Computed values

PET-OMAD-S (machine-learned potential) gives Al2Ca4N (110) [I41/amd, tetragonal] (8.5 Å film) a γ_surf of 0.9 J/m2.
r2SCAN gives Ni2GeSi (001) [P21/m, monoclinic] (11.3 Å film) a γ_surf of 1.5 J/m2.
r2SCAN predicts that VTi2HfO8 (001) [Immm, orthorhombic] (9.9 Å film) has a γ_surf of 0.9 J/m2.
MACE-MPA-0 (machine-learned potential) predicts that GaCoMo (110) [F-43m, cubic] (5.9 Å film) has a γ_surf of 2.0 J/m2.
PBEsol gives CuY2As2 (11-20) [P63/mmc, hexagonal] (4.1 Å film) a γ_surf of 1.3 J/m2.
PBEsol predicts that Sc2YSb3 (100) [I4/mmm, tetragonal] (4.2 Å film) has a γ_surf of 1.0 J/m2.
PBEsol predicts that Co5Ir2 (001) [C2/m, monoclinic] (16.8 Å film) has a γ_surf of 3.1 J/m2.
PBEsol predicts that PtEuGe3 (100) [I4mm, tetragonal] (6.7 Å film) has a γ_surf of 0.9 J/m2.
BEEF-vdW gives Ag5AuY6 (001) [P2/m, monoclinic] (7.6 Å film) (remark: doubtful: it includes the strain energy of another functional's geometry) a γ_surf of 1.1 J/m2.
PBEsol predicts that Hf5Se4 (110) [I4/m, tetragonal] (7.3 Å film) has a γ_surf of 0.7 J/m2.
HSE12s predicts that Ni4CaBaGe2 (11-20) [P-6m2, hexagonal] (8.1 Å film) (remark: doubtful: it includes the strain energy of another functional's geometry) has a γ_surf of 1.1 J/m2.
HISS predicts that the (10-10) surface of Bi2AsSe [R-3m] (10.6 Å film) (remark: doubtful: it includes the strain energy of another functional's geometry) has a γ_surf of 0.1 J/m2.